hafnium cobalt silicide (Hf2Co3Si4) (P21/c, No. 14), (001) face, 7.2-Å-thick slab by DFT (PBEsol) → computed band gap 0.0 eV
Ag-Cu compound Ag3Cu7 (P4/mmm, No. 123), (110) face, 8.0-Å-thick slab by HSE06 hybrid DFT (remark: doubtful: it includes the strain energy of another functional's geometry) → surface energy 1.1 J/m2
Pt2SSe2Te (Pm, No. 6), arsenic-on-tellurium substitution (site 2 of 2), substitution level 1/4 by PET-OMAD-S (machine-learned potential) (remark: doubtful: it includes the strain energy of another functional's geometry) → substitution energy 0.1 eV
platinum bismuth selenide (PtBi2Se) (R-3m, No. 166), chlorine-on-selenium substitution, substitution level 1/7 by vdW-DF3-opt2 → density of states within about 0.4 eV of the Fermi level 0.490 states/eV per atom
dysprosium nickel silicide (DyNi2Si2) (I4/mmm, No. 139) by DFT (PBEsol) (remark: doubtful) → density of states within about 0.2 eV of the Fermi level 1.602 states/eV per atom, spin polarisation near the Fermi level -61.30 %
Ga4ZnAs4S (R3m, No. 160) by r2SCAN+D3(BJ)-ATM → mean electron effective mass 0.08 m_e
indium aluminum arsenide (In5AlAs6) (R3, No. 146), neutral vacancy on the arsenic sublattice (site 4 of 4), 48-atom host supercell, chemical potentials taken from the elemental phases by HSE06 hybrid DFT (remark: doubtful: it includes the strain energy of another functional's geometry) → formation energy 3.1 eV
In2Sb2Se3Te3 (P1, No. 1), atomically thin sheet, 2-layer slab by TM → density of states within about 0.2 eV of the Fermi level 0.268 states/eV per atom
Cd2Mg2STe3 (Cm, No. 8) by TASK → mean electron effective mass 0.24 m_e
radium palladium oxide (Ra2PdO3) (Immm, No. 71), (001) face, 13.5-Å-thick slab by PET-MAD-S 1.6 (machine-learned potential) → surface energy 0.4 J/m2
trititanium aluminide (Ti3Al) (I4/mmm, No. 139), neutral boron interstitial defect, 36-atom simulation cell by r2SCAN meta-GGA → largest shift of a host atom 0.151 Å
BaPt2Cu2Au (Cccm) by r2SCAN meta-GGA → volume 19 Å³/atom
V2HfMoO8 (Cmm2), (100) surface, 9.8 Å film by HSE06 hybrid DFT → largest spin moment on one atom 1.520 μB
lanthanum scandium titanium oxide (La2ScTiO6) (P21/c, No. 14), (010) face, 11.3-Å-thick slab by MACE-MPA-0 (machine-learned potential) → surface energy 0.9 J/m2
Np-Pt-In compound Np2Pt2In (P4/mbm, No. 127), (100) face, 7.6-Å-thick slab by DFT (PBEsol) (remark: not the ground state) → net magnetic moment 1.6 μB/atom
strontium ruthenium lead oxide (SrRuPb2O6) (P21/c, No. 14), (001) face, 16.6-Å-thick slab by PBEsol+DMFT → largest lasting moment of a d shell in the paramagnet 1.420 μB, largest instantaneous moment of a d shell 2.073 μB